Simulation summary

crystal, symmetry, functional, effective mass of electrons [m₀]
Cd4HgS5, Imm2, WC, 0.09